First-principles data

crystal & space group & system & functional & result \\
\hline
Rh3BSn & I4/mcm & Ga_Sn, 1 in 6 & DFT (r2SCAN) & substitution energy E_sub -0.1 eV \\
MoPt2Ge3 & Pmc21 & (010) surface, 9.3 Å film & WC & near-Fermi-level density of states (DOS, window half-width ≈ 0.2 eV) 0.605 states/eV per atom \\